1. A15 V3Rh: GGA-PBEsol ρ(300 K) 29.2 μΩ cm
2. ZrRhPt (space group No. 194), on the lattice of TiRhPt: r²SCAN density of states N(E) averaged over approximately EF ± 0.2 eV 0.494 states/eV per atom, intraband plasma frequency ωp (isotropic average) 4.001 eV, basal-plane Drude plasma energy ħω_p 3.704 eV, bare c-axis plasma frequency ωp,c 4.538 eV, direction-averaged ρλ 14.21 10⁻¹⁶ Ω m², product of resistivity and electron mean free path in the ab plane 18.54 10⁻¹⁶ Ω m²